Simulation summary

AlBrCl adsorbed on Al-terminated D023-ZrAl<sub>3</sub>(110); RPBE//rev-vdW-DF2 (remark: the same calculation in rev-vdW-DF2 missed its lab check); formation energy (against Al(s), HBr(g), HCl(g) and H2(g)) -2.89 eV
N vacancy in the near-interface region of Si<sub>3</sub>N<sub>4</sub> on polar-face GaN, 1.4 Å from the Si<sub>3</sub>N<sub>4</sub>/Ga-face GaN(0001) interface (interface 1), on the GaN side; r2SCAN meta-GGA (remark: one site in one model; one charge is only metastable; the defect moves or rebonds away from this site; the same calculation in HSE06 missed its lab check); transition level above valence band of GaN (-1/-3) 3.28 eV
Zr(NEtMe)4 adsorbed on hydroxylated β-Ga2O3(010), with 5.8 terminal OH and 5.8 bridging OH per nm², coverage 0.49 per nm², reacted: ZrC12H34N4 (with H2 from the surface, on O); ωB97M-V//r²SCAN+rVV10 (remark: not checked against measurements; other products may be lower); reactive adsorption energy from the gas (negative if exothermic) -3.03 eV
wurtzite GaN (P63mc), Li on Ga's site next to Zn on Ga's site, in its lowest form at each charge; DD-r²SCAN (remark: the pair may not be bound; its two charges lie on unlike sites or axes; not checked against measurements); transition level above valence band (-1/-2) 1.33 eV; pressure coefficient of the transition level's height above the valence band (-1/-2) -4 meV/GPa; pressure coefficient of the transition level's depth below the conduction band (-1/-2) 42 meV/GPa
zinc-blende InP (F-43m), Na on In's site, charge -1, spin 1/2, about C3v symmetry, nucleus: P with 4 In at 2.56 Å, 3.86 Å from the atom with the most spin, mean of 3 alike; HSE06 hybrid DFT (remark: the isotropic part lacks core polarization); principal ³¹P hyperfine value (smallest in size) 9.42 MHz; principal ³¹P hyperfine value (middle in size) 10.2 MHz; principal ³¹P hyperfine value (largest in size) 65.7 MHz
clean m-ZrO<sub>2</sub>(-111), surface Zr atom (bonded to 6 O, and to F of the adsorbate; 1.1 Å below the adsorbate-free surface's top heavy atom) beside intact adsorbed XeF2, coverage 0.75 × 10¹⁴ cm⁻²; HSE06 ΔSCF on r²SCAN+rVV10 geometries (remark: its lab check passed, but had no case like this; at best metastable, as a reacted form is lower; less sure for a transition metal in a compound); core-level Zr 3d5/2 binding-energy shift (relative to the substrate's own line) 0.34 eV
zircon-type ZrSiO<sub>4</sub>, complex formed by a nitrogen atom occupying an oxygen lattice site and a nitrogen atom occupying an oxygen lattice site, charge -1, spin 1/2, about C1 symmetry, nucleus: O with 1 Si at 1.63 Å and 2 Zr at 2.13 to 2.26 Å, 2.81 Å from the atom with the most spin; HSE06 hybrid DFT (remark: this charge is never the stable one); isotropic ¹⁷O hyperfine coupling a -3.44 MHz; axial ¹⁷O hyperfine coupling b (A∥ = a + 2b) -2.75 MHz; net spin on the atom (in its Voronoi cell) 0.014 electrons; net s spin on the atom (in its PAW sphere) 0.001 electrons; net p spin on the atom (in its PAW sphere) 0.012 electrons
fluorinated bixbyite In2O3(111), with 3.4 F per nm², ligand transfer F* + AlCl(CH3)2 → CH3* + AlFCl(CH3), which hands CH3 to a top In atom (originally bonded to 3 O and 3 F; already with 2 CH3 in place of as many F; already 2.7 Å from its original site), 1.78 nm² cell; r²SCAN+rVV10 (remark: this method missed its lab check on barriers; the barrier may be largely the molecule's release from another site; the reagent may bind far more strongly at the surface's O); activation barrier (from the adsorbed state) 1.59 eV
amorphous Ga-Zn mixed oxide with a molar Ga-to-Zn ratio of 2:1, O atom (bonded to 3 Ga; 3.10 Å from the defect) at an O vacancy with one H 2.6 Å away (charge -1; as H on metal; the missing O was bonded to 3 Ga; the metals nearest to the vacant site are Ga at 1.4 Å, Ga at 1.6 Å, Ga at 2.2 Å, Ga at 3.4 Å and Zn at 3.4 Å); r2SCAN meta-GGA (remark: such values missed their lab check; a learned potential made the glass; metals trap two of the electrons); quadrupole coupling C_Q of ¹⁷O 6.03 MHz; field-gradient asymmetry η 0.16
baddeleyite-type HfO<sub>2</sub>, complex formed by an yttrium atom occupying a hafnium lattice site and the fluorine interstitial, charge -2, atom: F with 2 Hf at 2.18 to 2.26 Å, 7 O at 2.32 to 2.78 Å and 1 Y at 2.43 Å, part of the defect; HSE06 ΔSCF on r²SCAN geometries (remark: such values missed their lab check, which had only other elements); core-level F 1s binding-energy shift (relative to F on O's site at charge +1) -2.32 eV
the transition state of the gas-phase ligand exchange TaF5 + In(CH3)3 → Ta(CH3)F4 + In(CH3)2F, singlet path, step 2 of 2; ωB97X-D3(BJ); In-F distance (bond that the reaction forms) 2.15 Å; In-F Mayer bond order (bond that the reaction forms) 0.32
OH on clean Cu(110), not dissociated, surface concentration 0.93E14 cm-2; RPBE (remark: the same calculation in r2SCAN+rVV10 missed its lab check); adsorption energy (negative if bound) -2.99 eV
amorphous phase of In-Ga-Zn-O with 2:1:2 cation stoichiometry, In atom (neighbours O at 2.04, 2.07, 2.12, 2.28 and 2.45 Å; nearest metal In at 3.19 Å; 2.77 Å from the defect) at interstitial H (charge +1; as a hydroxyl; nearest metals Zn at 2.5 Å, Zn at 2.6 Å, In at 2.8 Å, In at 2.8 Å and In at 3.2 Å); r²SCAN ΔSCF (remark: not checked against measurements; a learned potential made the glass; includes a lasting rearrangement of the glass; without the cell's charged background, about 0.2 eV higher per unit of positive charge); core-level In 3d binding-energy shift (relative to its element's mean in the defect-free film) 0.65 eV
ZnF<sub>2</sub>(110) carrying one additional ZnF<sub>2</sub> formula unit, ligand transfer F* + SiCl2(CH3)2 → Cl* + SiFCl(CH3)2, which hands Cl to the added Zn atom (originally bonded to 5 F), 1.65 nm^2 surface supercell; HSE06-D3(BJ)//r²SCAN+rVV10 (remark: not checked against measurements); adsorption energy before reaction (negative if bound) -1.03 eV; reaction energy (from the separated reactants to the adsorbed products, before desorption) -1.83 eV; reaction energy (from the separated reactants to the separated products, in the surface's lowest form found) -0.90 eV
the reaction Si2H6* → SiH3SiH2* + H* on Si-terminated NbSi2(10-12) precovered with 13.7 Si per nm², 1.53 nm² cell; optB88-vdW//rev-vdW-DF2 (remark: the same calculation in rev-vdW-DF2 missed its lab check on clean surfaces' barriers; the layer has a lower arrangement that the search missed); activation barrier from the adsorbed reactant 0.74 eV; reverse activation barrier from the separately adsorbed products 1.72 eV; energy of the transition state relative to the gas-phase reactant 0.20 eV
amorphous Ga-Zn oxide (Ga:Zn = 5:1), Zn atom (bonded to 5 O at 2.01 to 2.17 Å), defect-free, quenched sample 4; LAK on r²SCAN geometries (remark: such values missed their lab check; a learned potential made the glass); quadrupole coupling C_Q of ⁶⁷Zn 15.2 MHz
sapphire (Al<sub>2</sub>O<sub>3</sub>), complex formed by a fluorine atom occupying an oxygen lattice site and a gallium atom occupying an aluminum lattice site, charge 0, spin 1/2, about C1 symmetry, nucleus: Al with 6 O at 1.82 to 1.99 Å, 3.62 Å from the atom with the most spin; HSE06 hybrid DFT (remark: this charge is never the stable one; the isotropic part lacks core polarization); isotropic ²⁷Al hyperfine coupling a 12.3 MHz; axial ²⁷Al hyperfine coupling b (A∥ = a + 2b) 0.77 MHz
BCl3 adsorbed on bare Re(0001), coverage 0.95 per nm², intact; rev-vdW-DF2 (remark: at best metastable, as a reacted form is lower in r2SCAN+rVV10); shortest bond from adsorbate Cl to surface Re 2.55 Å
amorphous Ga-Zn mixed oxide with a molar Ga-to-Zn ratio of 1:2, Ga atom (bonded to 4 O; 2.71 Å from the defect) at interstitial H (charge -1; as a hydroxyl; nearest metals Zn at 2.5 Å, Ga at 2.5 Å, Zn at 2.6 Å, Ga at 2.7 Å and Zn at 2.8 Å); HSE06 on r²SCAN geometries (remark: such values missed their lab check; a learned potential made the glass; it may ionize in a larger cell; metals trap two of the electrons, and in HSE06 such forms are almost never as stable as charge +1); quadrupole coupling C_Q of ⁷¹Ga 9.8 MHz
amorphous In-Ga mixed oxide with a molar In-to-Ga ratio of 2:1, In atom (bonded to 6 O; 2.82 Å from the defect) at interstitial H (charge -1; as H on metal; nearest metals In at 1.7 Å, Ga at 2.6 Å, In at 2.8 Å, In at 3.0 Å and In at 3.4 Å); r2SCAN meta-GGA (remark: such values missed their lab check, which had only other elements; a learned potential made the glass; usually not the lowest form at this charge; includes a lasting rearrangement of the glass); quadrupole coupling C_Q of ¹¹⁵In -181 MHz; field-gradient asymmetry η 0.69
amorphous InGaZnO4 (cooled at 3 K/ps), O atom (bonded to 1 In, 1 Ga and 1 Zn; 3.52 Å from the defect) at an O vacancy with one H 2.3 Å away (charge -1; as H on metal; the missing O was bonded to 2 In and 1 Ga; the metals nearest to the vacant site are Ga at 1.4 Å, In at 1.8 Å, In at 2.2 Å, Ga at 3.3 Å and Zn at 3.5 Å); HSE06 on r²SCAN geometries (remark: such values missed their lab check; a learned potential made the glass; metals trap two of the electrons, and in HSE06 such forms are almost never as stable as charge +1); quadrupole coupling C_Q of ¹⁷O 3.95 MHz
the gas-phase protolysis Zr(OH)2Cl2 + H2O → Zr(OH)3Cl + HCl; PW6B95-D3(BJ)//ωB97X-D3(BJ) (remark: the same calculation in ωB97M-V missed its lab check on activation energies; the saddle lies below the separated products); activation enthalpy at 298 K (from separated reactants, singlet path) 23.1 kJ/mol
pre-reactive complex for gas-phase ligand exchange between PtF<sub>6</sub> and Ga(CH<sub>3</sub>)<sub>3</sub> to form Pt(CH<sub>3</sub>)F<sub>5</sub> and Ga(CH<sub>3</sub>)<sub>2</sub>F, total spin 1; PBE0-D3(BJ)//ωB97X-D3(BJ) (remark: not checked against measurements; strong spin-orbit coupling is left out); enthalpy at 298 K relative to the separated reactants -289.7 kJ/mol
amorphous In-Ga mixed oxide with a molar In-to-Ga ratio of 3:1, In atom (bonded to 6 O; 3.30 Å from the defect) at interstitial H (charge -1; as a hydroxyl; nearest metals Ga at 2.3 Å, In at 2.7 Å, In at 2.8 Å, In at 2.9 Å and In at 3.1 Å); HSE06 on r²SCAN geometries (remark: such values missed their lab check, which had only other elements; a learned potential made the glass; metals trap two of the electrons, and in HSE06 such forms are almost never as stable as charge +1; includes a lasting rearrangement of the glass); quadrupole coupling C_Q of ¹¹⁵In 245 MHz